crystal, system, functional, remark, result
Ti + Mn system (two neutral atoms in free space), "lowest electronic state found, spin-unrestricted", scalar-relativistic r2SCAN, "spin-contaminated, so the true ground state's may differ", net number of unpaired spins (1.6 Å apart) 1; net number of unpaired spins (1.8 Å apart) 1
Sr + Xe system (two neutral atoms in free space), "lowest electronic state found, spin-unrestricted", scalar-relativistic r2SCAN, -, net number of unpaired spins (0.35 Å apart) 4; net number of unpaired spins (0.4 Å apart) 2; net number of unpaired spins (0.45 Å apart) 0.00; net number of unpaired spins (0.5 Å apart) 4; net number of unpaired spins (0.6 Å apart) 0.00; net number of unpaired spins (0.7 Å apart) 0.00
P + Ga system (two neutral atoms in free space), "lowest electronic state found, spin-unrestricted", scalar-relativistic r2SCAN, -, net number of unpaired spins (1.8 Å apart) 2; net number of unpaired spins (2 Å apart) 2
O + Mg system (two neutral atoms in free space), "lowest electronic state found, spin-unrestricted", scalar-relativistic MP2, unlike r2SCAN's, net number of unpaired spins (0.125 Å apart) 2
an isolated pair of neutral F and Sc atoms, "lowest electronic state found, spin-unrestricted", scalar-relativistic LDA, unlike r2SCAN's, net number of unpaired spins (0.4 Å apart) 0.00; net number of unpaired spins (1 Å apart) 0.00
an isolated pair of neutral Sr and Pt atoms, "lowest electronic state found, spin-unrestricted", scalar-relativistic LDA, unlike r2SCAN's, net number of unpaired spins (0.45 Å apart) 2
Be + Cs system (two neutral atoms in free space), "lowest electronic state found, spin-unrestricted", scalar-relativistic LDA, unlike r2SCAN's, net number of unpaired spins (0.2 Å apart) 1; net number of unpaired spins (0.25 Å apart) 1; net number of unpaired spins (2 Å apart) 1
Ne + Hf system (two neutral atoms in free space), "lowest electronic state found, spin-unrestricted", scalar-relativistic LDA, unlike r2SCAN's, net number of unpaired spins (0.7 Å apart) 0.00; net number of unpaired spins (0.9 Å apart) 2; net number of unpaired spins (1 Å apart) 2; net number of unpaired spins (1.1 Å apart) 2; net number of unpaired spins (1.2 Å apart) 2; net number of unpaired spins (1.3 Å apart) 2
an isolated pair of neutral N and Y atoms, "lowest electronic state found, spin-unrestricted", scalar-relativistic MP2, unlike r2SCAN's, net number of unpaired spins (0.7 Å apart) 0.00; net number of unpaired spins (0.8 Å apart) 0.00
V + Y system (two neutral atoms in free space), "lowest electronic state found, spin-unrestricted", scalar-relativistic Hartree-Fock, unlike r2SCAN's, net number of unpaired spins (0.25 Å apart) 2; net number of unpaired spins (0.3 Å apart) 4; net number of unpaired spins (0.5 Å apart) 2; net number of unpaired spins (1.2 Å apart) 2; net number of unpaired spins (1.3 Å apart) 2; net number of unpaired spins (1.4 Å apart) 4
Nb + Hf system (two neutral atoms in free space), "lowest electronic state found, spin-unrestricted", scalar-relativistic r2SCAN, -, net number of unpaired spins (1.4 Å apart) 1; net number of unpaired spins (1.5 Å apart) 1; net number of unpaired spins (1.6 Å apart) 1; net number of unpaired spins (2 Å apart) 3; net number of unpaired spins (2.2 Å apart) 3
Ru + Sn system (two neutral atoms in free space), "lowest electronic state found, spin-unrestricted", scalar-relativistic r2SCAN, -, net number of unpaired spins (1.5 Å apart) 0.00; net number of unpaired spins (1.8 Å apart) 2; net number of unpaired spins (2 Å apart) 2; net number of unpaired spins (2.2 Å apart) 2